* In4AlPN4 [Imm2, orthorhombic]: DFT-PBEsol longitudinal speed of sound in a polycrystal 5.687 km/s, transverse speed of sound in a polycrystal 2.949 km/s, elastic Debye temperature 389.2 K
* Sn3P4 [P-43m, cubic]: MACE-MPA-0 (machine-learned potential) longitudinal speed of sound in a polycrystal 4.080 km/s, transverse speed of sound in a polycrystal 2.336 km/s, elastic Debye temperature 261.6 K
* Hf4Si3Ge [Pm, monoclinic]: DFT-PBEsol longitudinal speed of sound in a polycrystal 5.150 km/s, transverse speed of sound in a polycrystal 2.998 km/s, elastic Debye temperature 385.5 K
* Ti2IrPtGe2 [P-4m2]: DFT (r2SCAN) longitudinal speed of sound in a polycrystal 4.905 km/s, transverse speed of sound in a polycrystal 2.263 km/s, elastic Debye temperature 292.5 K
* Ti6Li2ZnSn3 [C2/m, monoclinic]: DFT-PBEsol longitudinal speed of sound in a polycrystal 5.296 km/s, transverse speed of sound in a polycrystal 2.915 km/s, elastic Debye temperature 377.9 K
* Ba2Al3GaSe8 [Pm, monoclinic]: DFT-PBEsol longitudinal speed of sound in a polycrystal 3.464 km/s, transverse speed of sound in a polycrystal 1.966 km/s, elastic Debye temperature 214.2 K
* Y2Ni4Ge2SbAs [Amm2, orthorhombic]: DFT (r2SCAN) longitudinal speed of sound in a polycrystal 4.902 km/s, transverse speed of sound in a polycrystal 2.423 km/s, elastic Debye temperature 316.4 K
* Hf2RhZn [Fm-3m, cubic]: PET-OMAD-S (machine-learned potential) longitudinal speed of sound in a polycrystal 3.820 km/s, transverse speed of sound in a polycrystal 1.468 km/s, elastic Debye temperature 191.7 K